{"formula": "InTe", "sg": "I4/mcm, no. 140", "case": "yttrium incorporated on the indium sublattice (4-fold site), 1/16 substitution", "xc": "PET-OMat-S (machine-learned potential)", "substitution energy [eV]": -2.02}
{"formula": "B7P2As3Sb2", "sg": "R3m", "case": "Si substituting for B (next to 1 As and 3 P), 1 in 28", "xc": "GGA-PBEsol", "substitution energy [eV]": 0.97}
{"formula": "EuRu2As2", "case": "(101) film, about 8 Å thick, with Sb for the outermost As", "xc": "HSE", "work function [eV]": 4.69}
{"formula": "Zr4AlC2Sb", "sg": "P-6m2, no. 187", "xc": "HISS", "density of states within about 0.4 eV of the Fermi level [states/eV per atom]": 0.318}
{"formula": "GaAlAsSb", "sg": "P-4m2, no. 115", "case": "neutral interstitial copper, 32-atom host supercell, chemical potentials taken from the elemental phases", "xc": "HSE", "remark": "doubtful: it includes the strain energy of another functional's geometry", "formation energy [eV]": 1.67}
{"formula": "Ga2AsBi", "sg": "I-42d, no. 122", "xc": "GGA-PBEsol", "volume [Å³ per atom]": 26.8}
{"formula": "Ni3GeSe4(100) surface", "sg": "I-42m, no. 121", "case": "5.4 Å thick layer", "xc": "HSE", "theoretical band gap [eV]": 0.00}
{"formula": "V2Ga", "case": "slab cut parallel to the (110) plane, with a thickness of about 11 Å", "xc": "DFT-LDA", "density of states within about 0.2 eV of the Fermi level [states/eV per atom]": 1.081, "spin polarisation near the Fermi level [%]": -7.24, "largest spin moment on one atom [μB]": 0.643}